We ran optB88-vdW on AuAsTe [No. 29] and found that its magnetic moment is 0.00 μB/atom.
When TiCoH4 [No. 129] is calculated with r²SCAN, the volume per atom is 6.3 Å³ per atom.
We ran r2SCAN+U on KBiFe2O5 [No. 123] and found that its magnetic moment is 0.00 μB/atom.
We ran r²SCAN on Rb3ZrBBr10 [No. 160] and found that its volume per atom is 45.5 Å³ per atom.
When FeTa3S6 [No. 182] is calculated with PBE, the theoretical density is 7.88 g/cm³, the energy above the lowest-energy combination of other phases is -5 meV per atom, the cohesive energy per atom is 5.77 eV/atom and the D(EF) is 0.14 per eV per atom.
When RbAlF4 [No. 127] is calculated with r2SCAN+rVV10, the theoretical density is 3.89 g/cm³, the energy above the lowest-energy combination of other phases is -28 meV per atom and the cohesive energy per atom is 5.05 eV/atom.
When Na2PdH4 [No. 123] is calculated with HSE06, the formation enthalpy is -0.32 eV/atom.
When Cs2LiAg3Cl6 [No. 5] is calculated with r2SCAN+rVV10, the formation enthalpy is -1.43 eV/atom.